DFT results

Q: What does B2GP-PLYP-D3(BJ)//ωB97X-D3(BJ) give for the dissociation of ReO3F into ReO3 and F in the gas phase (remark: not checked against measurements)?
A: The bond dissociation energy at 0 K is 5.53 eV.

Q: What does ωB97M-V//ωB97X-D3(BJ) give for the gas-phase dissociation SiCl2(OH)2 → SiCl2(OH) + OH (remark: not checked against measurements)?
A: The bond dissociation energy at 0 K is 5.69 eV.

Q: What does PBE0-D3(BJ)//ωB97X-D3(BJ) give for the gas-phase dissociation SiMe2Et → SiMe2 + C2H5 (remark: not checked against measurements)?
A: The bond dissociation energy at 0 K is 2.63 eV.

Task: estimate the B2GP-PLYP-D3(BJ)//ωB97X-D3(BJ) result for the gas-phase dissociation TeOCl → TeCl + O (remark: not checked against measurements).
Answer: bond dissociation energy at 0 K 3.55 eV

Q: What does B2GP-PLYP-D3(BJ)//ωB97X-D3(BJ) give for the gas-phase dissociation CoCl(tmeda) → Co(tmeda) + Cl (tmeda: tetramethylethylenediamine) (remark: not checked against measurements; a ground state's spin is unsure; an electronic state is unsure)?
A: The bond dissociation energy at 0 K is 5.60 eV.

Task: estimate the r2SCAN-D4//ωB97X-D3(BJ) result for the gas-phase dissociation V(iPr)Cl3 → V(iPr)Cl2 + Cl (remark: not checked against measurements).
Answer: bond dissociation energy at 0 K 3.74 eV

Task: estimate the PBE0-D3(BJ)//ωB97X-D3(BJ) result for the dissociation of SF3Cl into SF3 and Cl in the gas phase (remark: not checked against measurements).
Answer: bond dissociation energy at 0 K 2.35 eV

Task: estimate the PBE0-D3(BJ)//ωB97X-D3(BJ) result for the dissociation of GaCl2(PH3) into GaCl(PH3) and Cl in the gas phase (remark: not checked against measurements).
Answer: bond dissociation energy at 0 K 2.43 eV

Task: estimate the r2SCAN-D4//ωB97X-D3(BJ) result for the gas-phase dissociation Si(NH2)2 → Si(NH2) + NH2 (remark: not checked against measurements).
Answer: bond dissociation energy at 0 K 4.05 eV

Task: estimate the ωB97M-V//ωB97X-D3(BJ) result for the gas-phase dissociation SeMeBr → SeMe + Br (remark: not checked against measurements).
Answer: bond dissociation energy at 0 K 2.08 eV

Task: estimate the CCSD(T)//ωB97X-D3(BJ) result for the gas-phase dissociation SiMe2(OH)2 → SiMe2(OH) + OH (remark: not checked against measurements).
Answer: bond dissociation energy at 0 K 5.78 eV

Q: What does PBE0-D3(BJ)//ωB97X-D3(BJ) give for the gas-phase dissociation ZnH(OMe) → Zn(OMe) + H (remark: not checked against measurements)?
A: The bond dissociation energy at 0 K is 3.29 eV.

Q: What does ωB97M-V//ωB97X-D3(BJ) give for the gas-phase dissociation BCl2(SMe) → BCl(SMe) + Cl (remark: not checked against measurements)?
A: The bond dissociation energy at 0 K is 5.14 eV.

Task: estimate the r2SCAN-D4//ωB97X-D3(BJ) result for the gas-phase dissociation SiMe2(SH) → SiMe2 + SH (remark: not checked against measurements).
Answer: bond dissociation energy at 0 K 3.13 eV

Task: estimate the B2GP-PLYP-D3(BJ)//ωB97X-D3(BJ) result for the gas-phase dissociation SnCl2(NEt2) → SnCl2 + NEt2 (remark: not checked against measurements).
Answer: bond dissociation energy at 0 K 1.08 eV

Task: estimate the r2SCAN-D4//ωB97X-D3(BJ) result for the dissociation of AlF3 into AlF2 and F in the gas phase (remark: not checked against measurements).
Answer: bond dissociation energy at 0 K 6.48 eV

Q: What does ωB97M-V//ωB97X-D3(BJ) give for the gas-phase dissociation AlH(OMe)2 → Al(OMe)2 + H (remark: not checked against measurements)?
A: The bond dissociation energy at 0 K is 3.75 eV.

Task: estimate the CCSD(T)//ωB97X-D3(BJ) result for the dissociation of GaFBr into GaBr and F in the gas phase (remark: not checked against measurements).
Answer: bond dissociation energy at 0 K 3.14 eV

Q: What does PBE0-D3(BJ)//ωB97X-D3(BJ) give for the gas-phase dissociation SnMe(OH) → SnMe + OH (remark: not checked against measurements)?
A: The bond dissociation energy at 0 K is 3.81 eV.

Task: estimate the PBE0-D3(BJ)//ωB97X-D3(BJ) result for the dissociation of NiOBr into NiBr and O in the gas phase (remark: not checked against measurements; the double hybrid and the other functionals disagree).
Answer: bond dissociation energy at 0 K 3.39 eV

Task: estimate the r2SCAN-D4//ωB97X-D3(BJ) result for the gas-phase dissociation Nb(NtBu)Br → NbBr + NtBu (remark: not checked against measurements).
Answer: bond dissociation energy at 0 K 5.29 eV

Task: estimate the B2GP-PLYP-D3(BJ)//ωB97X-D3(BJ) result for the gas-phase dissociation Ru(Me-amd)2(CO) → Ru(Me-amd)2 + CO (Me-amd: N,N'-dimethylacetamidinato) (remark: not checked against measurements).
Answer: bond dissociation energy at 0 K 1.97 eV

Q: What does B2GP-PLYP-D3(BJ)//ωB97X-D3(BJ) give for the dissociation of PHCl2 into PHCl and Cl in the gas phase (remark: not checked against measurements)?
A: The bond dissociation energy at 0 K is 3.23 eV.

Q: What does CCSD(T)//ωB97X-D3(BJ) give for vapor-phase RuI2(CO) splitting into neutral RuI2 and CO fragments (remark: not checked against measurements)?
A: The bond dissociation energy at 0 K is 1.51 eV.

Q: What does ωB97M-V//ωB97X-D3(BJ) give for the gas-phase dissociation MnCpF → MnCp + F (remark: not checked against measurements)?
A: The bond dissociation energy at 0 K is 5.56 eV.

Task: estimate the ωB97M-V//ωB97X-D3(BJ) result for the dissociation of RuHCl2 into RuCl2 and H in the gas phase (remark: not checked against measurements).
Answer: bond dissociation energy at 0 K 2.25 eV

Task: estimate the r2SCAN-D4//ωB97X-D3(BJ) result for the gas-phase dissociation Rh(OMe)3 → Rh(OMe)2 + OCH3 (remark: not checked against measurements).
Answer: bond dissociation energy at 0 K 2.37 eV

Task: estimate the B2GP-PLYP-D3(BJ)//ωB97X-D3(BJ) result for the gas-phase dissociation InH2(NHMe) → InH(NHMe) + H (remark: not checked against measurements).
Answer: bond dissociation energy at 0 K 2.97 eV

Task: estimate the B2GP-PLYP-D3(BJ)//ωB97X-D3(BJ) result for the dissociation of YOCl into YO and Cl in the gas phase (remark: not checked against measurements).
Answer: bond dissociation energy at 0 K 4.66 eV

Q: What does B2GP-PLYP-D3(BJ)//ωB97X-D3(BJ) give for the dissociation of SnH3 into SnH2 and H in the gas phase (remark: not checked against measurements)?
A: The bond dissociation energy at 0 K is 1.94 eV.

Q: What does r2SCAN-D4//ωB97X-D3(BJ) give for the dissociation of SnCl4(NH3) into SnCl3(NH3) and Cl in the gas phase (remark: not checked against measurements)?
A: The bond dissociation energy at 0 K is 3.32 eV.

Task: estimate the B2GP-PLYP-D3(BJ)//ωB97X-D3(BJ) result for the gas-phase dissociation Ir(allyl)(CO) → Ir(CO) + allyl (remark: not checked against measurements).
Answer: bond dissociation energy at 0 K 3.14 eV